baddeleyite (zirconium oxide), F_O-Al_Zr, charge +1, spin 1/2, on the O site with 3 Zr at a mean 2.09 Å, about C1 symmetry, nucleus: Zr with 7 O at 2.03 to 2.32 Å, 2.13 Å from the atom with the most spin by r2SCAN on HSE06 geometries (remark: a lower, rearranged state exists; the isotropic part is numerically unsure by about 3 MHz; the isotropic part lacks core polarization; in a test radical the isotropic part was over 25% off the all-electron value) => isotropic ⁹¹Zr hyperfine coupling a 12.0 MHz
α-aluminium oxide (space group R-3c, rhombohedral), Zr_Al-La_Al, charge 0, spin 1/2, about C3 symmetry, nucleus: Zr with 6 O at 2.08 to 2.13 Å, part of the defect and with the most spin by PBEsol on HSE06 geometries (remark: hardly checked against measurements for such a metal; much of the isotropic part may be the PAW potential's error; the isotropic part is numerically unsure by about 3 MHz; the orbital term is left out, and may be large; the isotropic part lacks core polarization) => isotropic ⁹¹Zr hyperfine coupling a 46.0 MHz
HfZrO₄ (HZO) (space group Pc, monoclinic), Hᵢ-Y_Zr, polar orthorhombic phase, Hf and Zr in alternate (001) planes, charge -1, spin 1/2, about C1 symmetry, nucleus: Zr with 7 O at 2.04 to 2.31 Å, 3.55 Å from the atom with the most spin by r2SCAN on HSE06 geometries (remark: hardly checked against measurements for such a metal; this charge is never the stable one; much of the isotropic part may be the PAW potential's error; the isotropic part is numerically unsure by about 3 MHz; the orbital term is left out, and may be large; the isotropic part lacks core polarization; in a test radical the isotropic part was over 25% off the all-electron value) => isotropic ⁹¹Zr hyperfine coupling a -8.66 MHz
monoclinic hafnium dioxide, Zr_Hf-La_Hf, charge +2, spin 3/2, about C1 symmetry, nucleus: Zr with 7 O at 2.05 to 2.19 Å, part of the defect, 7.86 Å from the atom with the most spin by PBEsol on HSE06 geometries (remark: the isotropic part is numerically unsure by about 3 MHz; the isotropic part lacks core polarization) => isotropic ⁹¹Zr hyperfine coupling a 3.41 MHz
zircon (ZrSiO₄), V_O-Y_Zr, charge 0, spin 1/2, about Cs symmetry, nucleus: Zr with 7 O at 2.08 to 2.25 Å, 3.14 Å from the atom with the most spin by DD-PBE0 on HSE06 geometries (remark: this charge is never the stable one; the isotropic part is numerically unsure by about 3 MHz; the isotropic part lacks core polarization) => isotropic ⁹¹Zr hyperfine coupling a 3.90 MHz